Simulation summary

We ran SCAN on SrAg3Al2 (space group P6/mmm) (remark: doubtful: it includes the strain energy of another functional's geometry) and found that its ΔEf is -0.31 eV atom⁻¹. When boron incorporated on the carbon sublattice (B_C) (next to 3 Nb and 2 Ta) in TaNbC2 (space group P-6m2) (1 in 16) is calculated with HISS (remark: doubtful), the density of electronic states g(E) within roughly 0.4 eV on either side of the Fermi level is 0.295 states/eV per atom. We ran mBEEF on thallium incorporated on the aluminum sublattice (Tl_Al) in SrRhAl4Si2 (space group P4/mmm) (1 in 16) (remark: doubtful: it includes the strain energy of another functional's geometry) and found that its substitution energy is 1.64 eV. We ran HSE06 on CsGeBiBr6(11-20) surface (space group P312) (14.5 Å film) and found that its ionisation energy is 6.99 eV. When Ti2Hf2MoC5 (space group R-3m) is calculated with r2SCAN, the density of electronic states g(E) within roughly 0.4 eV on either side of the Fermi level is 0.224 states/eV per atom. When beryllium incorporated on the magnesium sublattice (Be_Mg) in MgCd3S4 (space group P-4m2) (1 in 4) is calculated with r2SCAN, the unit-cell edge length a is 4.086 angstrom, the length of lattice vector c is 11.52 angstrom, the average bond length at the dopant site (4 nearest neighbors) is 2.180 angstrom and the ΔV/V (per-atom volumes) is -2.629 %. We ran HSE06+D3(BJ) on a neutral H vacancy in BaP2O4H4 (space group Ccce) (44-atom cell, from the pure elements) (remark: doubtful: it includes the strain energy of another functional's geometry) and found that its E_f is 1.64 eV. When SrZnIn2Sn (space group I4mm) is calculated with PBEsol, the lowest zone-centre optic mode frequency (negative when imaginary) is 22.18 cm-1. When Mo2CrRuN4 (space group P3m1) is calculated with SevenNet-0 (machine-learned potential) (remark: without LO-TO splitting), the highest Γ-point phonon frequency is 679 cm-1. When a neutral Al-on-Ni antisite in Ni2Cu5Al (space group Pbam) (32-atom cell, from the pure elements) is calculated with PBEsol, the E_f is 0.14 eV. When Y2Pd4ZnSi3 (space group P-4m2) is calculated with r2SCAN+SOC, the density of electronic states g(E) within roughly 0.4 eV on either side of the Fermi level is 0.510 states/eV per atom. We ran r2SCAN on Sr3Pt4Ga7 (space group P-1) and found that its density of electronic states g(E) within roughly 0.4 eV on either side of the Fermi level is 0.398 states/eV per atom. When ZrMo3S5Te3 (space group P3m1) is calculated with optB86b-vdW, the density of electronic states g(E) within roughly 0.4 eV on either side of the Fermi level is 0.286 states/eV per atom, the spin polarisation of the electronic states near the Fermi level is 7.11 % and the largest atomic spin magnetic moment is 0.179 μB. We ran HISS on LiVSi2O6 pyroxene(110) surface (12.5 Å film) and found that its largest atomic spin magnetic moment is 1.623 μB. We ran r2SCAN+rVV10 on a sheet of Cu2SnCl6 (space group R-3) (1 layer) and found that its ΔEf is -0.90 eV atom⁻¹. We ran HSE06 on a neutral Pt vacancy (site 1 of 4) in Nb2Pt9Au (space group P4/mmm) (24-atom cell) and found that its density of electronic states g(E) within roughly 0.4 eV on either side of the Fermi level is 0.359 states/eV per atom. We ran PET-OMat-S (machine-learned potential) on yttrium incorporated on the scandium sublattice (Y_Sc) in Sc2RhGa8 (space group Cmmm) (1 in 6) and found that its substitution energy is -0.16 eV. When Cd5HgTe6 (space group P31m) is calculated with PET-OMAD-S (machine-learned potential), the volume per atom is 34.3 Å^3/atom. When molybdenum incorporated on the zinc sublattice (Mo_Zn) in Cu2ZnSnS4 (space group I-4) (1 in 4) is calculated with r2SCAN (remark: doubtful: a missing or small moment may come from starting with too little spin, or none), the calculated largest spacing between adjacent energy levels near the Fermi level is 0.204 eV and the calculated energy of the lowest unoccupied state relative to the highest occupied state is 0.000 eV. We ran LDA on Ag2RhBr6 (space group P-31m) and found that its density of electronic states g(E) within roughly 0.2 eV on either side of the Fermi level is 0.931 states/eV per atom. When a neutral selenium vacancy (V_Se) (site 3 of 3) in Mg4Zn4S5Se3 (space group P3m1) (48-atom cell) is calculated with AM05, the calculated largest spacing between adjacent energy levels near the Fermi level is 1.488 eV and the calculated energy of the lowest unoccupied state relative to the highest occupied state is 1.488 eV. We ran HSE06 on Be3ZnO4(100) surface (space group I-42m) (6.0 Å film) and found that its ionisation energy is 7.39 eV. We ran r2SCAN+SOC on Li2AuSn2(001) surface (space group I4_1/amd) (9.8 Å film) and found that its calculated band gap is 0.00 eV. When Ti3WNi2 (space group P4/mmm) is calculated with HSE06, the calculated band gap is 0.00 eV.